First-principles data

Q: What does r2SCAN meta-GGA give for CoPt4Cu (P4/mmm)?
A: The shear modulus G is 88.9 GPa, the Young's modulus is 237 GPa, the Poisson ratio is 0.34, the theoretical density is 17.8 g/cm^3, the bulk modulus of elasticity is 239 GPa and the universal anisotropy factor A_U is 0.64.

Task: estimate the r2SCAN+U result for Rb2CrCl5·H2O (Pnma).
Answer: average atomic basin volume of rubidium from Bader analysis 27.6 Å³, average atomic basin volume of chromium from Bader analysis 8.9 Å³, average atomic basin volume of oxygen from Bader analysis 17.1 Å³, average atomic basin volume of hydrogen from Bader analysis 2.1 Å³ and average atomic basin volume of chlorine from Bader analysis 32.0 Å³

Q: What does r2SCAN meta-GGA give for NiPSe (Pmn2_1)?
A: The electronic DOS at the Fermi energy is 0.60 per eV per atom.

Task: estimate the r2SCAN shifted to the HSE06 gap result for CsV3O6(TeO3)2 (P63).
Answer: refractive index perpendicular to the c axis at 589 nm 2.31 and refractive index along the c axis at 589 nm 2.07

Q: What does r2SCAN meta-GGA give for hcp Au (P63/mmc)?
A: The average atomic basin volume of gold from Bader analysis is 17.6 Å³.

Task: estimate the r2SCAN+rVV10 result for K3NaU3S8 (R-3m).
Answer: unsigned on-site spin magnetic moment (U, w/ SOC) 1.78 μ_B and total spin moment M_spin with spin–orbit coupling (SOC) 5.67 μB per formula unit

Q: What does r2SCAN+rVV10 give for BaSbSe2F (P-1)?
A: The Pugh's ratio B/G is 1.83, the longitudinal sound velocity is 2.95 km s⁻¹, the v_t is 1.66 km s⁻¹, the Debye-averaged speed of sound is 1.85 km s⁻¹, the θ_Debye is 183 K and the κ_min is 0.39 W/m·K.

Task: estimate the r2SCAN meta-GGA result for CaCu5Ga2 (Immm).
Answer: ε″ (interband, 0.5 eV) 93, ε″ (interband, 0.75 eV) 56, ε″ (interband, 1 eV) 39, ε″ (interband, 1.25 eV) 30, ε″ (interband, 1.5 eV) 21 and ε″ (interband, 2 eV) 7.0

Q: What does r2SCAN+rVV10 give for CsCl-type CsBr (Pm-3m)?
A: The shear modulus G is 11.2 GPa, the Young's modulus is 27.8 GPa, the Poisson ratio is 0.24, the theoretical density is 4.57 g/cm^3, the bulk modulus of elasticity is 18.1 GPa and the universal anisotropy factor A_U is 0.00.
As measured, CsBr (Pm-3m) has a shear modulus of 8.81 GPa (CsCl structure, 300 K, Hill average of single-crystal constants, ultrasonic pulse), a Young's modulus of 22 GPa, a Poisson's ratio of 0.26 (cubic, 293 K, polycrystalline average calculated from single-crystal elastic data), a density of 4.456 g/cm³ (CsCl structure) and a bulk modulus of 15.8 GPa (single crystal, 286 K, from single-crystal elastic constants).

Task: estimate the r2SCAN meta-GGA result for skutterudite CoAs3 (Im-3).
Answer: distance between the nearest cobalt and arsenic atoms 2.33 angstrom

Task: estimate the r2SCAN+rVV10 result for NiTa4Te4 (Pbam).
Answer: mean Bader effective charge Q_B of Ni -1.13 e, mean Bader effective charge Q_B of Ta 1.02 e and mean Bader effective charge Q_B of Te -0.74 e

Q: What does r2SCAN meta-GGA give for La4GaSnO (Cmcm)?
A: The electric field gradient V_zz at Ga is -3.06 ×10²¹ V/m², the EFG asymmetry (Ga) is 0.76, the magnitude of the Ga quadrupole coupling constant is 12.6 MHz, the position of the highest-frequency peak in the gallium NQR spectrum is 6.90 MHz, the electric field gradient V_zz at Sn is -6.19 ×10²¹ V/m² and the EFG asymmetry (Sn) is 0.93.

Task: estimate the r2SCAN meta-GGA result for the 121Sb Mössbauer spectrum of breithauptite (NiSb) (P6_3/mmc).
Answer: isomeric shift of Sb referred to InSb 0.54 mm/s, electric quadrupole interaction parameter eQV_zz for antimony -3.88 mm/s, electric field gradient V_zz at Sb 8.86 ×10²¹ V/m² and EFG asymmetry (Sb) 0.00

Q: What does r2SCAN meta-GGA give for Am6Mg7H26 (C2/m)?
A: The magnetization is 1.13 T.

Q: What does r2SCAN meta-GGA give for NbNi6Cu (P-6m2)?
A: The average atomic basin volume of niobium from Bader analysis is 12.2 Å³, the average atomic basin volume of nickel from Bader analysis is 11.4 Å³ and the average atomic basin volume of copper from Bader analysis is 10.7 Å³.

Task: estimate the r2SCAN meta-GGA result for YPtAuZn (R3m).
Answer: mean Bader effective charge Q_B of Y 1.83 e, mean Bader effective charge Q_B of Pt -1.28 e, mean Bader effective charge Q_B of Au -0.96 e and mean Bader effective charge Q_B of Zn 0.41 e